Computed values

Task: estimate the r2SCAN with semicore states result for an O atom (bonded to 1 In and 2 Ga at 1.79 to 2.16 Å) in amorphous indium gallium oxide with an atomic In:Ga ratio of 1:1 (pristine, quenched model 8) (remark: such values missed their lab check; a learned potential made the glass).
Answer: C_Q(¹⁷O) 5.81 MHz

Task: estimate the LAK on r2SCAN geometries result for an O atom (bonded to 1 In and 2 Ga at 1.87 to 2.18 Å) in amorphous indium gallium oxide with an atomic In:Ga ratio of 2:1 (pristine, quenched model 6) (remark: such values missed their lab check; a learned potential made the glass).
Answer: C_Q(¹⁷O) 5.51 MHz

Q: What does LAK on r2SCAN geometries give for an O atom (bonded to 3 Ga; 2.76 Å from the defect) at an O vacancy holding one H (charge -1; as H on metal; the missing O was bonded to 3 Ga and 1 Zn; nearest metals Ga at 1.6 Å, Ga at 1.7 Å, Ga at 2.3 Å, Zn at 2.6 Å and Ga at 3.4 Å) in amorphous gallium zinc oxide with an atomic Ga:Zn ratio of 5:1 (remark: such values missed their lab check; a learned potential made the glass; metals trap two of the electrons)?
A: The C_Q(¹⁷O) is 5.70 MHz.

Task: estimate the HSE06 on r2SCAN geometries result for an O atom (bonded to 4 Zn; 2.79 Å from the defect) at interstitial H (charge -1; as H on metal; nearest metals Zn at 1.7 Å, Zn at 1.7 Å, Zn at 2.2 Å, Zn at 2.8 Å and Zn at 3.4 Å) in amorphous gallium zinc oxide with an atomic Ga:Zn ratio of 1:5 (remark: such values missed their lab check; a learned potential made the glass; usually not the lowest form at this charge).
Answer: C_Q(¹⁷O) -1.89 MHz

Q: What does HSE06 on r2SCAN geometries give for an O atom (bonded to 4 Zn; 2.78 Å from the defect) at interstitial H (charge -1; as H on metal; nearest metals Zn at 1.6 Å, In at 1.9 Å, Zn at 2.1 Å, Zn at 2.6 Å and Zn at 3.2 Å) in amorphous indium zinc oxide with an atomic In:Zn ratio of 1:2 (remark: such values missed their lab check; a learned potential made the glass; usually not the lowest form at this charge)?
A: The C_Q(¹⁷O) is 1.94 MHz.

Q: What does LAK on r2SCAN geometries give for an O atom (bonded to 3 Ga at 1.83 to 1.94 Å) in amorphous mixed oxide of indium, gallium and zinc in the atomic proportions 2:3:1 (pristine, quenched model 4) (remark: such values missed their lab check; a learned potential made the glass)?
A: The C_Q(¹⁷O) is 5.29 MHz.

Task: estimate the r2SCAN with semicore states result for an O atom (bonded to 2 In and 1 Ga at 1.83 to 2.12 Å) in amorphous In-Ga-Zn oxide (In:Ga:Zn = 1:2:1) (defect-free, quenched sample 7) (remark: such values missed their lab check; a learned potential made the glass).
Answer: C_Q(¹⁷O) 5.03 MHz

Q: What does DFT-r2SCAN give for an O atom (bonded to 3 Ga; 3.61 Å from the defect) at an O vacancy holding one H (charge -1; as H on metal; the missing O was bonded to 3 Ga; nearest metals Ga at 1.6 Å, Ga at 1.9 Å, Ga at 2.1 Å, Ga at 3.2 Å and Ga at 3.4 Å) in Ga<sub>2</sub>O<sub>3</sub> with an amorphous structure (remark: such values missed their lab check; a learned potential made the glass; metals trap two of the electrons)?
A: The C_Q(¹⁷O) is 4.60 MHz and the electric field gradient asymmetry parameter is 0.70.